Crystal  Case  Functional  Harmonic mode frequency ω (64-site supercell, Brillouin zone sampled at one point) [cm-1]
c-Si  oxygen–platinum defect pair (O_i–Pt_Si), charge 0, Cs symmetry, local vibrational mode: the 2nd highest of 2, mostly of atoms other than the defect's O  PBEsol at r2SCAN's lattice  571